Calculated properties

NbCs2Cl2F4 (C2/m); r2SCAN+rVV10; effective density of valence states at 300 K: 8.6e+20 per cm³
NbHf3Sc4N8 (R-3m); r²SCAN; states at Fermi level with spin-orbit coupling: 0.26 per eV per atom; cohesive energy with spin-orbit coupling: 6.94 eV/atom
Sr2CoCmO6 (P-1); HSE06; sizes of the largest moments within atomic spheres (Cm): 5.32 μB; sizes of the largest moments within atomic spheres (Co): 2.85 μB; sizes of the largest moments within atomic spheres (O): 0.15 μB
Pd4Cu3SrO12 (Im-3); r2SCAN+U; plasma frequency: 0.64 eV; rms Fermi velocity: 1.20 ×10⁵ m/s; resistivity times mean free path: 183 ×10⁻¹⁶ Ω m²; spin polarisation of current: 83 %
Pu3PdRb2O12 (R-3); r2SCAN+U; mean Bader charge (Rb): 0.93 e; mean Bader charge (Pd): 1.60 e; mean Bader charge (Pu): 2.70 e; mean Bader charge (O): -0.96 e
L12 Co3V; r²SCAN; interband ε2 (0.5 eV): 51; interband ε2 (0.75 eV): 57; interband ε2 (1 eV): 45; interband ε2 (1.25 eV): 52; interband ε2 (1.5 eV): 50; interband ε2 (2 eV): 47
TiYSb (P4/nmm); r²SCAN (remark: metallic, and in good metals electrons carry most of the heat); electronic thermal conductivity by Wiedemann Franz at 300 K: 16 W/(m K); bulk over shear modulus: 1.73; longitudinal sound speed: 5.05 km/s; transverse sound speed: 2.89 km/s; mean sound speed: 3.21 km/s; Debye temperature: 334 K; minimum lattice thermal conductivity: 0.74 W/(m K)
InPd2Sr6 (Immm); r²SCAN; states at the Fermi level per eV per atom of its element (Sr 4d): 0.61; states at the Fermi level per eV per atom of its element (Pd 4d): 0.098; states at the Fermi level per eV per atom of its element (In 5s): 0.023; states at the Fermi level per eV per atom of its element (In 5p): 0.82
Sn3Pd2NiLa3 (P-62m); r²SCAN; formation energy: -0.89 eV per atom
Ti4MnS8 (C2/m); r²SCAN; computed band gap: 0.00 eV
PdCo2K2Se4 (Fmmm); HSE06; computed least direct gap: 1.77 eV
Ni2SrBaAs4 (Amm2); r²SCAN (remark: metallic, and in good metals electrons carry most of the heat); bulk over shear modulus: 2.72; longitudinal sound speed: 4.19 km/s; transverse sound speed: 2.08 km/s; mean sound speed: 2.34 km/s; Debye temperature: 253 K; minimum lattice thermal conductivity: 0.61 W/(m K)
Mg2BaN2 (P-3m1); r²SCAN; quadrupole coupling size (Mg): 3.21 MHz; highest NQR line (Mg): 0.964 MHz; field gradient Vzz (N): -0.23 ×10²¹ V/m²; field gradient's asymmetry (N): 0.00; quadrupole coupling size (N): 0.111 MHz; highest NQR line (N): 0.084 MHz
AcNa9Si4S12 (C2); r²SCAN; electrons per atom (filled shells, Ac 6d): 1.7; electrons per atom (filled shells, Ac 5f): 0.4; band centre from the valence band top (filled shells, Ac 5f): -2.65 eV; electrons per atom (filled shells, Si 3p): 2.3; electrons per atom (filled shells, S 3p): 4.9; band centre from the valence band top (filled shells, S 3p): -1.94 eV
AgHgI (Pm); r2SCAN+rVV10 shifted to the HSE06 gap; computed onset above band gap: 0.12 eV; onset of direct absorption at 10 per μm: 1.83 eV; direct absorption at 589 nm: 18 per μm; efficiency of an ideal solar cell 0.5 μm thick by direct absorption: 27.1 %
RuFeTe4 (P2/m); r2SCAN shifted to the HSE06 gap; refractive index at long wavelengths: 4.09; electronic permittivity: 16.8; refractive index at 589 nm: 4.97; birefringence at long wavelengths: 0.503; birefringence at 589 nm: 0.579; onset of direct absorption at 1 per μm: 1.54 eV